Relaxed structures from a DFT study of an adatom of Ni on free-standing monolayer GeS (puckered)

They can include metastable forms and reference structures, such as a clean host or a free molecule. Learned potentials proposed many of the starting structures, and made any amorphous part.

A slab (Ge50NiS50, charge +2), relaxed in r2SCAN+rVV10:
101
Lattice="17.6653 0 0 0 23.0312 0 0 0 19" pbc="T T F"
Ge 17.593 4.61 7.893
Ge 3.691 4.693 7.902
S 15.812 2.935 8.048
S 1.841 3.044 7.961
Ge 14.02 4.638 7.996
Ge 7.172 4.675 8.031
Ge 10.569 4.646 8.055
S 5.398 3.048 8.237
Ge 7.075 22.914 8.15
Ge 10.595 22.905 8.164
Ge 14.115 22.916 8.187
Ge 3.534 22.977 8.182
S 12.31 3.003 8.325
Ge 3.491 9.158 8.336
Ge 7.04 9.23 8.333
Ge 14.16 9.208 8.343
Ge 10.636 9.276 8.321
Ge 0.024 0.042 8.371
S 8.849 3.012 8.377
Ge 17.663 9.147 8.373
Ge 0.006 18.341 8.448
Ge 3.521 18.332 8.44
Ge 7.047 18.33 8.412
Ge 10.602 18.325 8.411
Ge 14.143 18.32 8.423
S 5.265 7.524 8.52
S 12.386 7.603 8.533
S 8.844 7.66 8.5
Ge 0.003 13.743 8.472
Ge 3.521 13.735 8.47
Ge 7.054 13.717 8.454
Ge 10.588 13.715 8.453
Ge 14.148 13.743 8.463
S 1.749 7.474 8.596
S 15.901 7.522 8.605
S 8.828 21.322 8.573
S 12.388 21.346 8.619
S 5.252 21.409 8.639
S 1.764 21.48 8.72
S 15.938 21.459 8.685
S 1.759 12.118 8.765
S 5.283 12.11 8.758
S 8.815 12.083 8.753
S 12.376 12.126 8.753
S 15.91 12.123 8.764
S 1.76 16.743 8.797
S 5.283 16.738 8.78
S 8.822 16.749 8.773
S 12.371 16.73 8.77
S 15.915 16.742 8.793
Ge 2.136 2.793 10.222
Ge 15.731 2.321 10.28
S 3.475 4.97 10.328
S 17.62 5.069 10.315
S 7.084 0.74 10.406
S 10.588 0.72 10.428
S 3.56 1.051 10.45
S 14.119 5.117 10.365
S 7.108 5.297 10.392
S 10.587 5.285 10.395
S 14.047 0.851 10.497
Ge 5.506 2.499 10.605
S 17.532 0.869 10.708
Ge 8.849 2.33 10.708
Ge 12.22 2.446 10.676
S 0.003 9.736 10.688
S 3.516 9.732 10.662
S 7.035 9.724 10.685
S 10.613 9.772 10.676
S 14.143 9.768 10.678
S 0.006 19.144 10.743
S 3.528 19.119 10.734
S 7.049 19.136 10.699
S 10.598 19.118 10.7
S 14.143 19.11 10.712
Ge 1.777 6.654 10.821
Ge 15.818 6.715 10.845
Ge 5.326 6.791 10.76
Ge 12.378 6.807 10.792
Ge 8.871 6.924 10.783
S 0.001 14.416 10.787
S 3.528 14.414 10.782
S 7.061 14.408 10.76
S 10.589 14.407 10.758
S 14.135 14.418 10.775
Ge 8.83 20.742 10.928
Ni 0.065 3.036 10.979
Ge 8.818 11.35 11.041
Ge 1.763 11.354 11.042
Ge 5.274 11.35 11.039
Ge 12.38 11.387 11.043
Ge 15.911 11.369 11.046
Ge 1.781 20.726 11.044
Ge 5.288 20.732 10.983
Ge 12.368 20.709 10.967
Ge 15.888 20.724 11.02
Ge 1.765 16.023 11.107
Ge 5.298 16.02 11.089
Ge 8.825 16.02 11.079
Ge 12.359 16.019 11.079
Ge 15.902 16.024 11.104

A slab (Ge50NiS50, charge +2, net moment 2 μB), relaxed in r2SCAN+rVV10:
101
Lattice="17.6653 0 0 0 23.0312 0 0 0 19" pbc="T T F"
Ge -0.001 18.079 7.657
Ge 0 0.034 7.814
Ge 3.601 0.053 7.955
Ge 14.064 0.054 7.955
Ge 0 4.618 8.042
Ge 3.567 4.585 8.045
Ge 14.099 4.585 8.045
Ge 0 9.117 8.036
Ge 0 13.676 8.001
Ge 3.558 13.706 8.039
Ge 14.107 13.706 8.04
Ge 3.516 18.344 7.988
Ge 14.149 18.343 7.988
Ge 7.099 23.022 7.999
Ge 10.566 23.022 8
Ge 7.08 4.569 8.066
Ge 10.585 4.568 8.066
Ge 3.55 9.121 8.053
Ge 7.077 9.123 8.077
Ge 10.588 9.123 8.077
Ge 14.115 9.121 8.054
Ge 7.069 13.764 8.09
Ge 10.597 13.764 8.09
Ge 7.062 18.439 8.084
Ge 10.604 18.44 8.085
S 1.766 21.438 8.086
S 15.899 21.437 8.085
S 1.814 16.653 8.241
S 15.85 16.653 8.241
S 5.305 2.946 8.35
S 1.767 2.973 8.317
S 15.899 2.973 8.318
S 1.781 12.107 8.344
S 15.884 12.107 8.344
S 5.294 21.423 8.278
S 8.833 21.392 8.34
S 12.371 21.424 8.278
S 8.833 2.943 8.361
S 12.36 2.945 8.351
S 1.774 7.514 8.367
S 5.31 7.511 8.389
S 8.833 7.507 8.399
S 12.355 7.51 8.389
S 15.891 7.513 8.367
S 5.327 12.131 8.395
S 12.338 12.131 8.395
S 8.833 12.173 8.418
S 5.279 16.834 8.423
S 8.833 16.847 8.428
S 12.386 16.835 8.424
S -0.001 18.937 9.94
S 0 0.74 10.171
Ge 1.608 20.587 10.223
Ge 16.057 20.588 10.223
S 3.509 0.634 10.282
S 7.064 0.636 10.324
S 10.601 0.636 10.325
S 14.156 0.634 10.281
S 0 9.813 10.343
S 0 14.407 10.309
S 3.433 19.227 10.343
S 14.233 19.228 10.343
S 0 5.226 10.353
S 3.531 5.216 10.361
S 7.065 5.208 10.385
S 10.6 5.207 10.384
S 14.134 5.215 10.361
S 3.537 9.817 10.362
S 7.072 9.819 10.388
S 10.593 9.819 10.388
S 14.128 9.817 10.362
S 3.529 14.43 10.354
S 14.136 14.43 10.354
S 7.061 14.504 10.4
S 10.605 14.504 10.4
S 7.021 19.182 10.383
S 10.645 19.182 10.383
Ge 5.315 2.246 10.647
Ge 12.35 2.246 10.648
Ge 1.852 2.342 10.601
Ge 15.814 2.342 10.602
Ge 1.755 16.004 10.6
Ge 15.909 16.004 10.601
Ge 5.296 20.846 10.606
Ge 12.37 20.846 10.607
Ge 8.832 2.256 10.662
Ge 1.773 6.842 10.673
Ge 5.308 6.827 10.696
Ge 8.833 6.822 10.708
Ge 12.357 6.827 10.696
Ge 15.893 6.842 10.673
Ge 1.767 11.416 10.663
Ge 5.304 11.419 10.702
Ge 8.833 11.427 10.722
Ge 12.361 11.418 10.703
Ge 15.898 11.416 10.663
Ge 5.269 16.053 10.728
Ge 8.833 16.111 10.73
Ge 12.396 16.053 10.729
Ge 8.833 20.771 10.673
Ni 0 21.924 11.343

A slab (Ge50NiS50, charge +2, net moment 2 μB), relaxed in r2SCAN+rVV10:
101
Lattice="17.6653 0 0 0 23.0312 0 0 0 19" pbc="T T F"
Ge 0.03 22.992 7.813
Ge 14.104 22.99 7.813
Ge 0.01 18.273 7.867
Ge 14.125 18.273 7.868
Ge 3.571 0.026 7.953
Ge 7.067 0 7.982
Ge 10.563 0.025 7.953
Ge 7.068 4.591 8.044
Ge 0.072 4.664 7.97
Ge 14.062 4.664 7.97
Ge 0.018 9.137 7.988
Ge 3.558 9.13 8.016
Ge 7.067 9.103 8.028
Ge 10.577 9.131 8.016
Ge 14.117 9.137 7.988
Ge 0.009 13.709 7.98
Ge 3.543 13.737 8.008
Ge 10.592 13.737 8.008
Ge 14.126 13.709 7.98
Ge 7.067 13.756 8.017
Ge 3.531 18.372 7.969
Ge 7.067 18.391 7.991
Ge 10.603 18.372 7.969
S 15.9 21.334 7.965
S 15.9 3.082 8.123
Ge 3.549 4.557 8.052
Ge 10.587 4.556 8.052
S 1.774 21.43 8.198
S 12.361 21.429 8.197
S 1.744 2.94 8.334
S 12.391 2.94 8.336
S 5.309 2.959 8.338
S 8.827 2.958 8.339
S 1.785 7.526 8.333
S 12.35 7.526 8.333
S 15.9 7.526 8.297
S 1.78 12.123 8.313
S 5.309 12.146 8.339
S 8.826 12.146 8.339
S 12.355 12.123 8.313
S 15.9 12.114 8.295
S 1.769 16.749 8.308
S 12.366 16.75 8.308
S 15.9 16.717 8.255
S 5.294 16.794 8.331
S 8.84 16.794 8.331
S 5.295 21.425 8.282
S 8.839 21.425 8.282
S 5.298 7.494 8.358
S 8.836 7.495 8.358
S 14.235 0.715 10.169
S 17.567 0.716 10.169
S 14.149 19.127 10.199
S 17.652 19.127 10.198
Ge 15.9 20.572 10.156
S 7.068 0.649 10.313
S 3.524 0.672 10.293
S 10.611 0.67 10.293
S 14.139 5.255 10.291
S 17.661 5.254 10.29
S 0.002 9.82 10.295
S 3.54 9.827 10.322
S 7.067 9.819 10.33
S 10.594 9.828 10.322
S 14.133 9.821 10.295
S 14.138 14.42 10.292
S 17.662 14.42 10.293
S 3.532 14.455 10.319
S 7.067 14.485 10.324
S 10.603 14.455 10.319
S 3.496 19.143 10.273
S 7.067 19.128 10.295
S 10.639 19.142 10.272
Ge 15.9 2.543 10.401
S 3.521 5.213 10.364
S 7.068 5.226 10.366
S 10.614 5.213 10.364
Ge 1.775 20.765 10.511
Ge 12.36 20.765 10.51
Ge 1.841 2.317 10.631
Ge 5.327 2.272 10.644
Ge 8.809 2.271 10.645
Ge 12.295 2.315 10.632
Ge 1.776 6.861 10.64
Ge 12.359 6.862 10.64
Ge 15.9 6.884 10.605
Ge 1.77 11.428 10.624
Ge 5.307 11.433 10.646
Ge 8.828 11.434 10.646
Ge 12.365 11.429 10.624
Ge 15.9 11.426 10.609
Ge 1.755 16.025 10.629
Ge 12.38 16.025 10.629
Ge 15.9 16.011 10.592
Ge 5.293 16.076 10.643
Ge 8.841 16.076 10.643
Ge 5.299 20.732 10.597
Ge 8.835 20.732 10.597
Ge 5.3 6.837 10.672
Ge 8.835 6.838 10.672
Ni 15.902 22.652 11.187

A slab (Ge50NiS50, charge +2), relaxed in r2SCAN+rVV10:
101
Lattice="17.6653 0 0 0 23.0312 0 0 0 19" pbc="T T F"
S 15.845 21.113 7.497
Ge 0.063 17.916 7.619
Ge 14.099 18.184 7.926
S 1.779 21.41 7.867
Ge 14.263 22.963 8.023
Ge 3.576 0.112 8.076
Ge 7.1 0.053 8.197
Ge 0.019 13.615 8.198
Ge 14.102 13.636 8.238
Ge 3.496 18.397 8.151
Ge 10.603 18.421 8.211
Ge 17.532 22.818 8.183
Ge 10.6 0.19 8.263
Ge 3.61 13.652 8.278
Ge 7.079 13.721 8.35
Ge 10.589 13.712 8.339
S 1.895 16.565 8.318
S 15.851 16.561 8.271
Ge 7.071 18.498 8.28
Ge 3.505 4.549 8.37
Ge 10.609 4.543 8.388
Ge 0.014 4.606 8.434
Ge 6.996 4.58 8.407
Ge 14.234 4.61 8.37
Ge 0.028 9.148 8.367
Ge 3.556 9.135 8.394
Ge 7.133 9.051 8.439
Ge 10.583 9.051 8.422
Ge 14.125 9.104 8.401
S 5.293 21.473 8.391
S 12.375 21.568 8.413
S 12.337 16.744 8.522
S 8.906 21.528 8.537
S 12.478 2.93 8.634
S 8.801 2.974 8.631
S 1.818 12.074 8.615
S 15.89 12.054 8.597
S 8.822 16.867 8.61
S 1.717 2.936 8.686
S 5.252 2.919 8.691
S 15.952 2.963 8.729
S 1.782 7.533 8.717
S 5.325 7.509 8.711
S 12.36 7.466 8.738
S 15.927 7.537 8.714
S 5.368 12.065 8.696
S 8.831 12.135 8.73
S 12.328 12.076 8.667
S 5.279 16.929 8.658
S 8.876 7.365 8.782
Ge 16.078 20.453 9.671
S 0.053 18.902 9.833
Ge 1.424 20.83 10.088
S 14.272 19.228 10.223
S 15.017 0.014 10.378
S 3.276 19.426 10.446
S 3.375 0.473 10.457
S 0.009 14.431 10.469
S 14.145 14.442 10.52
S 10.697 19.208 10.489
Ni 17.089 22.315 10.506
S 7.035 0.58 10.552
S 10.645 0.846 10.628
S 3.557 14.458 10.564
S 10.607 14.527 10.624
S 7.064 14.556 10.629
S 7.032 19.277 10.555
S 7.029 5.166 10.743
S 3.536 5.251 10.681
S 14.182 5.269 10.692
S 3.555 9.826 10.702
S 7.107 9.767 10.738
S 10.6 9.796 10.712
S 14.135 9.82 10.695
S 0.019 9.853 10.67
Ge 1.771 16.045 10.694
Ge 15.914 16.042 10.669
Ge 12.458 20.844 10.693
Ge 5.232 20.931 10.731
S 10.685 5.017 10.767
S 0.021 5.236 10.751
Ge 8.883 20.815 10.847
Ge 5.193 2.078 10.944
Ge 8.708 2.283 10.939
Ge 12.16 2.692 10.93
Ge 15.904 11.453 10.938
Ge 12.41 16.078 10.857
Ge 8.844 16.158 10.921
Ge 15.636 2.299 11.003
Ge 1.975 2.386 10.997
Ge 5.288 6.849 11.021
Ge 12.385 6.804 11.037
Ge 1.79 6.868 11.032
Ge 15.945 6.891 11.028
Ge 5.345 11.403 11.013
Ge 8.846 11.408 11.038
Ge 12.358 11.423 10.987
Ge 1.793 11.46 10.955
Ge 5.27 16.106 10.952
Ge 8.834 6.7 11.069
S 0.032 1.139 11.503

A slab (Ge50NiS50), relaxed in r2SCAN+rVV10:
101
Lattice="17.6653 0 0 0 23.0312 0 0 0 19" pbc="T T F"
S 15.78 21.168 7.604
Ge 0.065 18.208 7.72
Ge 14.107 18.311 7.843
Ge 14.095 22.96 7.847
Ge 0.007 13.713 7.973
Ge 10.612 13.732 8.012
Ge 14.13 13.693 7.963
Ge 3.558 13.761 8.024
Ge 7.079 13.77 8.037
Ge 7.066 18.361 7.975
Ge 10.594 18.369 7.955
Ge 10.502 23.021 7.997
Ge 0.022 9.142 8.118
Ge 3.549 9.146 8.135
Ge 7.093 9.138 8.12
Ge 10.592 9.136 8.107
Ge 14.143 9.133 8.11
S 15.876 16.707 8.132
Ge 3.551 18.418 8.07
Ge 6.982 22.999 8.122
Ge 3.494 0.087 8.204
Ge 3.523 4.529 8.237
Ge 7.056 4.544 8.223
Ge 10.631 4.522 8.209
Ge 14.159 4.566 8.203
S 1.817 16.675 8.188
S 12.294 21.409 8.164
Ge 0.038 4.597 8.285
S 1.789 12.142 8.341
S 12.364 12.104 8.327
S 15.903 12.104 8.311
S 5.317 16.746 8.259
S 8.853 16.755 8.27
S 12.363 16.752 8.27
S 8.767 21.387 8.303
S 1.677 21.506 8.3
S 12.363 7.542 8.436
S 5.32 12.155 8.371
S 8.843 12.151 8.355
S 5.201 21.43 8.423
Ge 17.426 22.905 8.357
S 8.838 2.94 8.492
S 12.42 2.915 8.493
S 1.782 7.544 8.489
S 5.322 7.545 8.453
S 8.844 7.517 8.461
S 15.921 7.539 8.461
S 1.744 2.942 8.64
S 5.292 2.938 8.566
S 15.943 3.003 8.587
Ge 15.979 20.548 9.814
S 17.625 18.988 9.992
S 14.319 0.422 10.236
S 14.142 14.451 10.245
S 17.65 14.466 10.246
S 10.627 19.095 10.243
S 14.165 19.189 10.156
S 10.608 0.537 10.339
S 3.537 14.509 10.308
S 7.082 14.504 10.317
S 10.622 14.47 10.304
S 3.467 18.987 10.337
S 7.063 19.03 10.272
S 0.013 9.895 10.398
S 3.551 9.898 10.415
S 7.086 9.886 10.405
S 10.603 9.879 10.394
S 14.14 9.872 10.393
S 7.083 0.582 10.455
S 10.626 5.234 10.497
S 3.565 5.325 10.514
S 7.082 5.256 10.513
S 14.124 5.328 10.487
Ge 1.752 16.107 10.513
Ge 15.896 16.075 10.474
Ge 12.336 20.776 10.475
S 3.49 0.627 10.555
S 0.008 5.3 10.578
Ge 12.372 11.486 10.649
Ge 15.901 11.501 10.64
Ge 8.853 16.099 10.584
Ge 12.39 16.057 10.573
Ge 5.302 16.151 10.575
Ge 8.792 20.644 10.595
Ge 1.239 21.004 10.575
Ni 16.879 22.451 10.596
Ge 12.478 2 10.707
Ge 1.779 11.516 10.66
Ge 5.325 11.509 10.68
Ge 8.847 11.502 10.669
Ge 5.176 20.535 10.689
Ge 8.867 2.173 10.764
Ge 1.795 6.927 10.811
Ge 5.344 6.913 10.769
Ge 8.861 6.852 10.774
Ge 12.346 6.909 10.753
Ge 15.891 6.931 10.784
Ge 5.33 2.172 10.853
Ge 15.676 2.43 10.895
Ge 1.997 2.497 10.988
S 0.001 1.225 11.396

A slab (Ge50NiS50), relaxed in r2SCAN+rVV10:
101
Lattice="17.6653 0 0 0 23.0312 0 0 0 19" pbc="T T F"
Ge 7.106 18.34 8.047
Ge 10.62 18.308 8.025
Ge 14.136 18.342 8.049
Ge 17.618 22.97 8.023
Ge 10.574 9.147 8.137
Ge 14.124 9.161 8.132
Ge 10.603 13.749 8.09
Ge 14.144 13.742 8.091
Ge 0.011 13.751 8.102
Ge 3.53 13.761 8.109
Ge 7.052 13.764 8.101
Ge 0.001 18.395 8.084
Ge 3.541 18.426 8.106
Ge 7.117 22.98 8.101
Ge 10.602 22.996 8.102
Ge 14.102 23.014 8.088
Ge 0.025 4.523 8.218
Ge 7.003 4.534 8.216
Ge 10.574 4.601 8.158
Ge 14.131 4.585 8.183
Ge 0.009 9.148 8.151
Ge 3.528 9.138 8.164
Ge 7.038 9.138 8.156
S 1.762 21.339 8.19
Ge 3.498 4.494 8.257
S 8.863 16.692 8.329
S 5.391 21.314 8.32
S 15.854 21.362 8.311
Ge 3.619 22.979 8.272
S 12.348 2.993 8.444
S 15.892 7.554 8.447
S 1.771 12.149 8.427
S 12.375 12.139 8.403
S 15.914 12.143 8.415
S 5.29 12.157 8.429
S 8.819 12.16 8.411
S 12.39 16.713 8.353
S 1.777 16.814 8.401
S 5.282 16.797 8.399
S 15.921 16.766 8.385
S 8.868 21.367 8.385
S 12.365 21.386 8.369
S 8.82 2.978 8.458
S 15.893 2.966 8.54
S 1.765 7.539 8.489
S 5.282 7.529 8.493
S 8.807 7.54 8.47
S 12.355 7.556 8.455
S 1.751 2.874 8.602
S 5.258 2.901 8.566
S 7.131 18.985 10.332
S 10.629 19.014 10.326
S 14.132 19.051 10.344
S 17.492 0.531 10.388
S 7.125 0.627 10.427
S 10.601 0.638 10.412
S 14.08 0.646 10.41
S 7.057 9.873 10.446
S 10.588 9.874 10.428
S 14.131 9.866 10.43
S 17.663 9.864 10.446
S 10.612 14.447 10.385
S 0.012 14.478 10.397
S 3.531 14.488 10.402
S 7.062 14.489 10.396
S 14.15 14.455 10.389
S 17.662 19.14 10.387
S 3.515 19.2 10.412
S 3.511 5.246 10.542
S 7.049 5.244 10.511
S 10.585 5.269 10.468
S 14.118 5.279 10.481
S 17.642 5.289 10.499
S 3.53 9.87 10.457
Ge 1.731 20.759 10.48
Ge 5.401 20.712 10.648
Ge 15.848 20.712 10.628
S 3.854 0.228 10.653
Ge 8.848 2.243 10.746
Ge 12.334 2.253 10.732
Ge 1.763 11.476 10.737
Ge 5.294 11.483 10.738
Ge 8.823 11.485 10.72
Ge 12.363 11.478 10.712
Ge 15.898 11.474 10.725
Ge 1.769 16.093 10.698
Ge 5.3 16.097 10.699
Ge 8.854 16.083 10.651
Ge 12.376 16.058 10.669
Ge 15.904 16.072 10.688
Ge 8.863 20.599 10.671
Ge 12.359 20.64 10.659
Ge 15.831 2.252 10.825
Ge 1.757 6.877 10.803
Ge 5.283 6.854 10.805
Ge 8.812 6.865 10.779
Ge 12.344 6.884 10.765
Ge 15.881 6.902 10.756
Ge 5.3 2.14 10.857
Ge 1.488 2.315 10.913
Ni 1.808 0.033 10.977

A slab (Ge50NiS50, net moment 2 μB), relaxed in r2SCAN+rVV10:
101
Lattice="17.6653 0 0 0 23.0312 0 0 0 19" pbc="T T F"
Ge 0 18.187 7.51
S 15.829 21.289 7.646
S 1.821 21.314 7.67
Ge 3.556 0.003 7.778
Ge -0.001 13.708 7.82
Ge 3.547 13.725 7.847
Ge 14.117 13.723 7.845
Ge 3.543 18.385 7.796
Ge 7.064 18.365 7.808
Ge 10.591 18.36 7.803
Ge 14.112 18.368 7.779
Ge 7.081 22.99 7.836
Ge 10.579 22.988 7.831
Ge 14.106 23.018 7.76
Ge 7.062 13.757 7.887
Ge 10.599 13.756 7.886
Ge 7.048 4.545 8.021
Ge 10.624 4.544 8.02
Ge 0.001 9.139 7.969
Ge 3.532 9.135 7.97
Ge 7.082 9.135 7.959
Ge 10.587 9.134 7.959
Ge 14.135 9.134 7.97
S 1.811 16.693 7.997
S 15.853 16.69 7.993
Ge 3.486 4.523 8.053
Ge 14.186 4.522 8.056
Ge 0.002 4.554 8.133
S 5.292 16.77 8.133
S 8.827 16.752 8.124
S 12.361 16.758 8.124
S 5.299 21.397 8.072
S 8.829 21.36 8.095
S 12.356 21.389 8.062
Ge 17.647 22.842 8.113
S 1.775 12.124 8.182
S 5.312 12.132 8.209
S 12.351 12.132 8.207
S 15.889 12.123 8.181
S 8.83 12.162 8.218
S 5.273 2.934 8.317
S 8.836 2.947 8.279
S 12.399 2.931 8.313
S 1.762 7.539 8.322
S 5.31 7.539 8.283
S 8.835 7.518 8.298
S 12.358 7.539 8.285
S 15.905 7.538 8.322
S 1.725 2.929 8.483
S 15.946 2.931 8.486
S 17.663 19 9.758
Ge 16.08 20.731 9.884
Ge 1.549 20.765 9.905
S 14.221 0.481 10.134
S 3.524 14.483 10.131
S 14.138 14.482 10.128
S 17.663 14.477 10.092
S 7.042 19.076 10.094
S 10.615 19.072 10.089
S 14.194 19.137 10.074
S 3.454 19.155 10.089
S 3.456 0.496 10.151
S 7.078 0.547 10.17
S 10.594 0.545 10.166
S 7.073 9.874 10.248
S 10.592 9.875 10.248
S 7.056 14.5 10.175
S 10.602 14.497 10.174
S 7.063 5.228 10.32
S 10.608 5.226 10.319
S 3.552 5.307 10.332
S 14.117 5.305 10.334
S 0 9.89 10.251
S 3.538 9.879 10.254
S 14.128 9.88 10.254
Ge 1.757 16.101 10.333
Ge 15.904 16.099 10.33
S 0.003 5.283 10.416
Ge 5.279 16.106 10.438
Ge 8.83 16.111 10.44
Ge 12.38 16.103 10.432
Ge 5.266 20.705 10.383
Ge 8.829 20.662 10.402
Ge 12.389 20.699 10.373
Ge 12.419 2.055 10.549
Ge 8.838 2.161 10.544
Ge 1.772 11.501 10.505
Ge 5.309 11.488 10.522
Ge 8.832 11.49 10.528
Ge 12.356 11.489 10.521
Ge 15.893 11.502 10.505
Ni 17.617 22.462 10.484
Ge 5.262 2.066 10.558
Ge 8.836 6.83 10.606
Ge 1.786 6.91 10.641
Ge 5.333 6.89 10.594
Ge 12.337 6.887 10.597
Ge 15.884 6.908 10.642
Ge 2.044 2.411 10.803
Ge 15.637 2.396 10.804
S 0.011 1.354 11.49

A slab (Ge50NiS50, net moment 2 μB), relaxed in r2SCAN+rVV10:
101
Lattice="17.6653 0 0 0 23.0312 0 0 0 19" pbc="T T F"
Ge 10.588 18.291 7.949
Ge 7.077 18.309 7.97
Ge 14.106 18.322 7.973
Ge 3.532 18.382 8.036
Ge 3.606 22.913 8.04
Ge 7.106 22.991 8.012
Ge 10.602 22.978 8.016
Ge 14.073 22.992 8.049
Ge 10.59 9.135 8.137
Ge 14.114 9.174 8.134
Ge 0.006 13.748 8.081
Ge 3.527 13.746 8.081
Ge 7.053 13.747 8.065
Ge 10.589 13.749 8.055
Ge 14.139 13.751 8.063
Ge 17.663 18.395 8.055
Ge 17.578 22.928 8.107
Ge 0.038 4.573 8.22
Ge 7.04 4.57 8.196
Ge 10.627 4.589 8.162
Ge 14.17 4.575 8.232
Ge 7.059 9.126 8.15
Ge 0.007 9.177 8.157
Ge 3.555 9.163 8.16
S 1.764 21.318 8.186
S 5.376 21.291 8.174
S 15.826 21.298 8.228
Ge 3.47 4.535 8.333
S 8.826 16.678 8.281
S 12.354 16.685 8.275
S 5.271 16.753 8.334
S 15.92 16.769 8.344
S 12.331 21.333 8.258
S 8.838 21.366 8.28
S 8.841 2.986 8.42
S 1.766 12.141 8.413
S 5.289 12.146 8.405
S 8.818 12.145 8.383
S 15.906 12.148 8.403
S 12.368 12.154 8.384
S 1.765 16.792 8.365
S 5.262 2.949 8.516
S 12.395 2.981 8.453
S 5.29 7.528 8.499
S 8.827 7.529 8.478
S 12.369 7.549 8.471
S 1.782 7.58 8.491
S 15.891 7.584 8.465
S 15.961 2.991 8.605
S 1.704 2.943 8.794
S 10.587 19.011 10.239
S 14.106 0.545 10.344
S 7.114 0.609 10.344
S 10.605 0.591 10.331
S 10.592 14.459 10.348
S 7.089 19.012 10.253
S 14.08 19.009 10.253
S 3.542 19.156 10.338
S 3.792 0.336 10.38
S 7.066 9.875 10.434
S 10.594 9.884 10.421
S 14.123 9.894 10.429
S 0.002 14.482 10.372
S 3.525 14.477 10.374
S 7.054 14.475 10.358
S 14.135 14.481 10.355
S 0.001 19.156 10.361
S 17.399 0.227 10.495
S 7.066 5.236 10.503
S 10.608 5.244 10.477
S 14.14 5.289 10.523
S 17.659 5.397 10.494
S 3.541 9.887 10.453
S 17.662 9.887 10.452
Ge 1.767 20.724 10.47
Ge 5.386 20.713 10.506
S 3.53 5.297 10.597
Ge 5.296 16.085 10.646
Ge 8.833 16.082 10.608
Ge 12.352 16.087 10.603
Ge 8.847 20.615 10.573
Ge 12.338 20.64 10.557
Ge 15.795 20.703 10.559
Ge 12.415 2.138 10.718
Ge 8.876 2.199 10.689
Ge 1.77 11.495 10.728
Ge 5.311 11.494 10.72
Ge 8.828 11.492 10.698
Ge 12.354 11.502 10.699
Ge 15.89 11.5 10.717
Ge 1.765 16.087 10.665
Ge 15.895 16.091 10.65
Ge 5.32 2.157 10.767
Ge 8.841 6.843 10.785
Ge 5.33 6.881 10.817
Ge 12.351 6.875 10.785
Ge 1.783 6.966 10.809
Ge 15.862 6.964 10.782
Ge 16.091 2.303 10.876
Ni 1.802 0.155 11.045
Ge 1.166 2.472 11.051

A slab (Ge50NiS50, charge +1, net moment 1 μB), relaxed in r2SCAN+rVV10:
101
Lattice="17.6653 0 0 0 23.0312 0 0 0 19" pbc="T T F"
Ge 0 22.8 7.699
Ge 0.001 4.563 7.752
Ge 3.57 4.604 7.876
Ge 7.083 4.571 7.904
Ge 10.582 4.572 7.903
Ge 14.094 4.605 7.875
Ge 0 9.192 7.922
Ge 3.554 9.178 7.913
Ge 7.074 9.168 7.924
Ge 10.59 9.168 7.923
Ge 14.111 9.179 7.913
Ge 0 13.746 7.918
Ge 3.542 13.748 7.928
Ge 7.073 13.748 7.941
Ge 10.592 13.748 7.941
Ge 14.123 13.748 7.928
Ge 0 18.317 7.893
Ge 3.551 18.334 7.917
Ge 14.115 18.333 7.918
Ge 3.523 22.967 7.907
Ge 14.143 22.968 7.908
Ge 7.068 18.368 7.952
Ge 10.598 18.368 7.952
Ge 7.063 23.019 7.963
Ge 10.603 23.019 7.963
S 1.768 2.965 8.076
S 15.897 2.966 8.072
S 5.295 2.97 8.2
S 8.832 2.952 8.231
S 12.37 2.971 8.199
S 8.832 7.549 8.222
S 1.769 7.564 8.21
S 5.304 7.551 8.216
S 12.361 7.551 8.216
S 15.895 7.564 8.21
S 1.77 12.139 8.23
S 5.306 12.138 8.242
S 8.832 12.134 8.248
S 12.359 12.138 8.242
S 15.895 12.139 8.23
S 1.777 16.731 8.221
S 15.888 16.731 8.221
S 1.803 21.295 8.153
S 15.863 21.296 8.154
S 5.319 16.743 8.253
S 12.347 16.742 8.253
S 8.833 16.771 8.27
S 5.289 21.412 8.279
S 8.833 21.42 8.282
S 12.377 21.413 8.281
S 0 0.524 9.991
S -0.001 5.316 10.086
S 3.468 0.73 10.237
S 14.199 0.734 10.239
S 3.529 5.246 10.191
S 14.136 5.245 10.189
S 7.067 5.25 10.213
S 10.598 5.25 10.213
S 0 9.842 10.224
S 3.533 9.837 10.222
S 7.066 9.831 10.235
S 10.599 9.831 10.235
S 14.132 9.837 10.221
S 0 14.436 10.222
S 3.536 14.437 10.234
S 7.071 14.437 10.249
S 10.594 14.436 10.249
S 14.13 14.437 10.234
S 0 19.034 10.197
S 3.533 19.043 10.226
S 14.132 19.043 10.226
S 7.039 0.706 10.263
S 10.627 0.707 10.263
Ge 1.644 2.196 10.291
Ge 16.023 2.197 10.286
S 7.063 19.089 10.259
S 10.603 19.089 10.259
Ge 5.288 2.34 10.52
Ge 12.377 2.343 10.52
Ge 1.833 6.91 10.496
Ge 5.312 6.862 10.516
Ge 8.832 6.866 10.525
Ge 12.352 6.862 10.516
Ge 15.831 6.911 10.496
Ge 5.306 11.446 10.545
Ge 12.359 11.446 10.544
Ge 1.771 11.456 10.532
Ge 15.894 11.456 10.532
Ge 1.767 16.043 10.532
Ge 15.898 16.043 10.532
Ge 1.762 20.636 10.486
Ge 15.903 20.636 10.487
Ge 8.832 2.305 10.552
Ge 8.832 11.442 10.551
Ge 5.303 16.041 10.557
Ge 8.833 16.044 10.571
Ge 12.362 16.041 10.557
Ge 5.281 20.661 10.576
Ge 8.833 20.695 10.58
Ge 12.385 20.661 10.577
Ni -0.001 3.518 11.301
